Simulation summary

crystal & theory & remark & result \\
\hline
P4/mmm NbRu(110) on I41/amd TiO2(101) & r2SCAN+rVV10 & this method failed a lab check: work of separation & work of separation 2.34 J m-2 \\
R-3m NaN3(01-12) on P42/mnm MgF2(101), fit 2 & r2SCAN+rVV10 & - & work of separation 0.476 J m-2; closest atomic contact across the interface 2.19 angstrom; interface dipole Δ -0.688 eV \\
Fm-3m Ni(100) on P2/c InTaO4(11-1) & r2SCAN+rVV10 & this method failed a lab check: work of separation & work of separation 1.88 J m-2 \\
rhombohedral gallium oxide (0001)/zinc-blende aluminum antimonide (111)A interface, lattice match 2 & r2SCAN+rVV10 & - & work of separation 1.52 J m-2; closest atomic contact across the interface 1.75 angstrom; interface dipole Δ -0.240 eV \\
hexagonal molybdenum ditelluride (0001)/cubic cesium hexachloroplumbate(IV) (111) interface & r2SCAN+rVV10 & - & work of separation 0.287 J m-2; closest atomic contact across the interface 3.82 angstrom; interface dipole Δ -0.851 eV \\
Fm-3m Ag(110) on F-43m GaSb(110), fit 4 & r2SCAN+rVV10 & this method failed a lab check: work of separation & work of separation 1.12 J m-2 \\
orthorhombic V$_{3}$B$_{4}$(001)/c-BN(110) interface & r2SCAN+rVV10 & this method failed a lab check: work of separation & work of separation 2.49 J m-2 \\
bcc tungsten(100)/tetragonal hafnium oxide (001) interface & r2SCAN+rVV10 & this method failed a lab check: work of separation & work of separation 2.80 J m-2 \\
rhombohedral GST124(0001)/rhombohedral cadmium cyanamide (01$\bar{1}$2) interface & r2SCAN+rVV10 & - & work of separation 0.395 J m-2; closest atomic contact across the interface 3.18 angstrom; interface dipole Δ -0.252 eV \\
rock-salt sodium iodide (100)/orthorhombic silver metagermanate (001) interface & r2SCAN+rVV10 & - & work of separation 0.866 J m-2; closest atomic contact across the interface 2.14 angstrom; interface dipole Δ -1.65 eV \\
cubic xenon(100)/sodalite-type tetracalcium trialuminate (100) interface & r2SCAN+rVV10 & - & work of separation 0.151 J m-2; closest atomic contact across the interface 3.40 angstrom; interface dipole Δ -0.224 eV \\
fcc aluminum(100)/pyrite cobalt disulfide (100) interface & r2SCAN+rVV10 & - & work of separation 1.17 J m-2; closest atomic contact across the interface 2.34 angstrom; Φ(Al) − Φ(CoS$_{2}$) -0.511 eV \\
cubic YZn(111)/Mn5Si3-type Y$_{5}$Si$_{3}$(0001) interface & r2SCAN+rVV10 & - & work of separation 2.63 J m-2; closest atomic contact across the interface 2.86 angstrom; Φ(YZn) − Φ(Y$_{5}$Si$_{3}$) 1.41 eV \\
Pa-3 MgTe2(100) on Pm-3m KHgF3(100) & r2SCAN+rVV10 & - & work of separation 1.86 J m-2; closest atomic contact across the interface 1.84 angstrom; interface dipole Δ 0.960 eV \\
orthorhombic strontium zirconate (010)/trigonal tellurium(10$\bar{1}$0) interface & r2SCAN+rVV10 & - & work of separation 0.468 J m-2; closest atomic contact across the interface 2.07 angstrom; interface dipole Δ -1.51 eV \\
hexagonal magnesium(0001)/cubic PmPo(100) interface & r2SCAN+rVV10 & - & work of separation 0.682 J m-2; closest atomic contact across the interface 3.11 angstrom; Φ(Mg) − Φ(PmPo) 0.603 eV \\
monoclinic lutetium tantalate (11$\bar{1}$)/anti-Ruddlesden–Popper Ca$_{4}$Bi$_{2}$O(001) interface & r2SCAN+rVV10 & - & work of separation 0.703 J m-2; closest atomic contact across the interface 2.29 angstrom; interface dipole Δ -0.129 eV \\
rock-salt gadolinium antimonide (100)/hexagonal Ta$_{3}$AlC$_{2}$(0001) interface & r2SCAN+rVV10 & - & work of separation 2.64 J m-2; closest atomic contact across the interface 2.79 angstrom; Φ(GdSb) − Φ(Ta$_{3}$AlC$_{2}$) -0.990 eV \\
Fd-3m YRh2(111) on P63/mmc SrAgP(10-10) & r2SCAN+rVV10 & this method failed a lab check: work of separation & work of separation 2.28 J m-2 \\
F-43m BP(110) on P-4m2 HgCdTe2(112) [zincblende (110)], fit 3 & r2SCAN+rVV10 & - & work of separation 0.725 J m-2; closest atomic contact across the interface 2.37 angstrom; interface dipole Δ 0.887 eV \\
Au(001) on LiNbO3(11−20) (lithium niobate structure) & r2SCAN+rVV10 & this method failed a lab check: a work of adhesion's change between two substrates & work of separation 0.680 J m-2; work of adhesion (lesser of the work of separation and twice the metal surface energy) 0.679 J m-2; θ$_{c}$ 121 ° \\
cubic SrMg(111)/MAX-phase Ti$_{2}$AlN(0001) interface & r2SCAN+rVV10 & - & work of separation 2.38 J m-2; closest atomic contact across the interface 2.91 angstrom; Φ(SrMg) − Φ(Ti$_{2}$AlN) -1.89 eV \\
cubic lithium bromide (100)/cubic germanium(100) interface & r2SCAN+rVV10 & - & work of separation 0.392 J m-2; closest atomic contact across the interface 2.88 angstrom; interface dipole Δ -0.622 eV \\
fcc silver(111)/monoclinic Al$_{2}$Ge$_{2}$O$_{7}$(11$\bar{1}$) interface & r2SCAN+rVV10 & this method failed a lab check: work of separation & work of separation 0.522 J m-2 \\
tetragonal BaNb$_{7}$O$_{9}$(001)/cubic YPt$_{3}$(100) interface & r2SCAN+rVV10 & - & work of separation 2.50 J m-2; closest atomic contact across the interface 2.63 angstrom; Φ(BaNb$_{7}$O$_{9}$) − Φ(YPt$_{3}$) -1.24 eV \\
tetragonal zirconium trialuminide (001)/cubic silver bromide (100) interface & r2SCAN+rVV10 & this method failed a lab check: work of separation & work of separation 1.51 J m-2 \\
orthorhombic SrGd$_{2}$O$_{4}$(001)/orthorhombic strontium pyroniobate (010) interface & r2SCAN+rVV10 & - & work of separation 0.806 J m-2; closest atomic contact across the interface 2.34 angstrom; interface dipole Δ 0.335 eV \\
F-43m CdSe(100) on Pa-3 RuSe2(100) & r2SCAN+rVV10 & - & work of separation 0.916 J m-2; closest atomic contact across the interface 2.66 angstrom; interface dipole Δ -0.875 eV \\
B2 PrMg(111)/trigonal SrMg$_{2}$Bi$_{2}$(0001) interface & r2SCAN+rVV10 & this method failed a lab check: work of separation & work of separation 1.54 J m-2 \\
C-terminated molybdenum monocarbide (0001) (tungsten carbide type) covered by bismuth(0001) & r2SCAN+rVV10 & - & work of separation 1.56 J m-2; θ$_{c}$ 0 °; separation between the metal and substrate slabs 1.64 angstrom \\
hexagonal titanium(10$\bar{1}$0)/orthorhombic Y$_{3}$TaO$_{7}$(110) interface & r2SCAN+rVV10 & this method failed a lab check: work of separation & work of separation 2.64 J m-2 \\
tetragonal Ag$_{2}$BaGeS$_{4}$(001)/tetragonal hafnium oxide (001) interface & r2SCAN+rVV10 & - & work of separation 0.719 J m-2; closest atomic contact across the interface 2.65 angstrom; interface dipole Δ -0.505 eV \\